Computed values

Calculations on a 2D sheet of Bi₂Sb₂STe₅ [P2/m, monoclinic] (thickness of 2 layers) with rVV10 yield an ionization potential of 5.2 eV.
With HSE06, we obtain for the NaCd₄As₃ (112̄0) surface [R3̄m, rhombohedral] (4.4 Å thick film) an ionization potential of 4.8 eV.
With PBEsol, we obtain for the GaAl₄N₅ (100) surface [I4̄, tetragonal] (7.0 Å thick film) an ionization potential of 5.7 eV.
With rev-vdW-DF2, we obtain for a sheet of VNICl3 [P-1] (2 layers) an ionization potential of 6.5 eV.
Calculations on the (100) surface of Cd3Zn2S5 [Imm2] (5.9 Å film) with LDA yield an ionization potential of 6.0 eV.
Calculations on the CuSn₂GaO₄ (100) surface [C2/m, monoclinic] (11.3 Å thick film) with HISS yield an ionization potential of 5.3 eV.
Calculations on a sheet of PbSnSe2 [R3m] (1 layer) with LDA (remark: doubtful) yield an ionization potential of 5.9 eV.
With GAM, we obtain for the Rb₂CdZn₂O₄ (110) surface [C2/m, monoclinic] (9.8 Å thick film) an ionization potential of 4.0 eV.
With r²SCAN, we obtain for the Ta₂S₃ (110) surface [P2₁/m, monoclinic] (11.4 Å thick film) an ionization potential of 3.4 eV.
Calculations on the (100) surface of Pb2HgS3 [C2/m] (18.0 Å film) with HSE06 yield an ionization potential of 4.8 eV.
With r²SCAN, we obtain for a neutral S-on-Se antisite (site 2 of 2) in a sheet of Zr3S2Se4 (27-atom cell) an ionization potential of 6.2 eV.
With MGGAC, we obtain for the InBN₂ (110) surface [I4̄2d, tetragonal] (6.3 Å thick film) an ionization potential of 5.0 eV.
With HSE06, we obtain for the cubic ZnO₂ (110) surface (3.4 Å thick film) an ionization potential of 7.2 eV.
With HISS, we obtain for a 2D sheet of InGaSSe [P3m1, trigonal] (1L) (remark: doubtful) an ionization potential of 6.8 eV.
With PBEsol, we obtain for the (100) surface of PbO2 [C2/m] (7.8 Å film) an ionization potential of 7.6 eV.
Calculations on the (110) surface of Al2CS [I-42d] (5.3 Å film) with HSE06 yield an ionization potential of 5.6 eV.
Calculations on the BaHfAs₂ (112̄0) surface [R3̄m, rhombohedral] (4.0 Å thick film) with r²SCAN+SOC yield an ionization potential of 4.0 eV.
Calculations on the GeTe₂ (110) surface [I4̄2d, tetragonal] (8.3 Å thick film) with BEEF-vdW yield an ionization potential of 4.5 eV.
Calculations on a 2D sheet of Bi₅SbS₄Te₅ [Cm, monoclinic] (thickness of 2 layers) with HISS+SOC yield an ionization potential of 6.0 eV.
With HSE06+D3(BJ), we obtain for a 2D sheet of NbO₂I [Pnma, orthorhombic] (1L) an ionization potential of 6.3 eV.
With PBEsol, we obtain for a (001) film of Tl2ZrBr6 (about 12 Å thick (on the ordered crystal's own axes)) an ionization potential of 6.5 eV.
With HSEsol, we obtain for the K₂CuIrH₆ (112̄0) surface [P3̄m1, trigonal] (11.3 Å thick film) an ionization potential of 4.3 eV.
With HISS, we obtain for the GdS₂ (001) surface [P2₁/c, monoclinic] (11.6 Å thick film) an ionization potential of 5.9 eV.
Calculations on the KLiS (100) surface [P4/nmm, tetragonal] (12.8 Å thick film) with PBEsol yield an ionization potential of 4.1 eV.
With PBEsol, we obtain for the (0001) surface of Sr3As2 [P-3m1] (13.5 Å film) an ionization potential of 3.1 eV.
With r²SCAN, we obtain for the MgZnO₂ (100) surface [Pmma, orthorhombic] (14.8 Å thick film) an ionization potential of 5.3 eV.
Calculations on the (100) surface of GaAl4Sb5 [I-4m2] (8.7 Å film) with TASK yield an ionization potential of 5.1 eV.
Calculations on the MgPb₂S₃ (112̄0) surface [P3̄m1, trigonal] (12.0 Å thick film) with PBEsol (remark: doubtful: the cells may differ in a second way, such as a distortion that only some of them made, so their differences needn't come from the stated change) yield an ionization potential of 4.9 eV.
With r²SCAN+D3(BJ)-ATM, we obtain for the (110) surface of LiGaO2 [I-42d] (7.9 Å film) an ionization potential of 6.5 eV.
With HSE06, we obtain for the (010) surface of Cs6AlSb3 [P21/m] (6.4 Å film) an ionization potential of 1.9 eV.
With MS1, we obtain for a neutral Se-site vacancy (VSe) (site 2 of 3) in a sheet of HfSnSSe₃ (supercell of 24 atoms) an ionization potential of 5.9 eV.
With r²SCAN, we obtain for the (110) surface of K2LiGaAs2 [Cmce] (9.6 Å film) an ionization potential of 3.4 eV.